First-principles data

HfSiO4 (space group I41/amd), Si on Hf's site by hybrid DFT (HSE06) (remark: shallow levels aren't counted) -> most negative stable charge state -2 e
rutile TiO2 (space group P42/mnm), vacancy of O next to a vacancy of O by hybrid DFT (HSE06) (remark: sensitive to the host's soft mode; shallow levels aren't counted) -> most negative stable charge state 0 e
molybdenite (moly disulfide) (space group P6$_3$/mmc), S monovacancy complexed with Se substituting for S by hybrid DFT (HSE06) (remark: Se_S–v_S(-1) has its parts in two layers; shallow levels aren't counted) -> most negative stable charge state -1 e
monoclinic hafnium(IV) oxide (space group P2$_1$/c), interstitial F complexed with C substituting for O by hybrid DFT (HSE06) (remark: C_O–F_i can rearrange into a lower defect; shallow levels aren't counted) -> most negative stable charge state -3 e